Simulation summary

At the ωB97M-V/SMD//B3LYP-D4 with 12 explicit outer waters level, the aqueous complexation of [Zn(H2O)6]²⁺ by C6H6NO6³⁻ yielding [Zn(C6H6NO6)(H2O)2]⁻ plus 4 H2O (ligand, in any protonation state: nitrilotriacetate) (remark: this method missed its lab check; the method's mean absolute error on like measurements is 2.5 log units) shows a log₁₀ K_bind (25 °C) of 16.4 and a standard Gibbs free energy change for the reaction at 25 °C of -93.6 kJ/mol.